First-principles data

| formula | space group | system | experiment | theory | remark | result |
|---|---|---|---|---|---|---|
| ordered PbMg0.5Hg0.5S2 | Pmm2 | - | - | TASK | doubtful: the gap is so narrow that the bands may be inverted | hole mass (harmonic mean over directions) 0.349 m_e |
| V2MoO8 | Cmm2 | +1.5% axial strain in the [100] direction | - | TASK | - | hole mass (harmonic mean over directions) 1.972 m_e |
| Pb3Ge5Se2Te6 | Cm | +0.5% axial strain in the [100] direction | - | r²SCAN | doubtful | hole mass (harmonic mean over directions) 0.293 m_e |
| SnCl3Br | Pmn21 | at a pressure of 2 GPa | - | r2SCAN+D3(BJ) | - | hole mass (harmonic mean over directions) 1.522 m_e |
| WO3 | P-421m | uniaxial strain ∥ [001]: -2.4%, transverse dimensions constant | - | SOGGA11 | doubtful | hole mass (harmonic mean over directions) 1.782 m_e |
| InAl5P2As4 | P3m1 | at 0.5 GPa | - | PBEsol | - | hole mass (harmonic mean over directions) 0.266 m_e |
| 21R-SiC | - | [1-100]–[11-20] shear strain: +4.5% | unstrained SiC (4H, P63mc): hole mass = 1 m_e (density-of-states) | GFN1-xTB (tight binding) | - | hole mass (harmonic mean over directions) 1.017 m_e |
| ordered Cs0.5Rb0.5CaP | P4mm | - | - | r2SCAN+D3(BJ) | - | hole mass (harmonic mean over directions) 0.967 m_e |
| C6H6S6 | P21/c | +0.8% axial strain in the [010] direction | - | rVV10 | - | hole mass (harmonic mean over directions) 3.373 m_e; energy relative to the unstrained cell 0.101 meV/atom; uniaxial stress, positive in tension 0.083 GPa |
| Ba5TaSb3O15 | P3m1 | same cell size and shape as Sr5TaSb3O15 | - | r²SCAN | doubtful | hole mass (harmonic mean over directions) 1.949 m_e |
| K2ScInO4 | P-6m2 | +2% biaxial strain parallel to (0001), zero out-of-plane strain | - | PBEsol | doubtful | hole mass (harmonic mean over directions) 1.250 m_e |
| ScInTe3 | Cmc21 | - | - | rev-vdW-DF2 | - | hole mass (harmonic mean over directions) 0.377 m_e |